Crystal	Symmetry	measured	Theory	Calculated energy band gap [eV]
gamma-CuI	-	band gap = 3.0 eV (approximate)	PBEsol	1.19
GaAl6SbAs6	Cm	-	HSE06@PBE	1.72